Within r2SCANh, Ba35GdGe16O4 (Pm, no. 6) is found to have a calculated bandgap energy of 0.30 eV.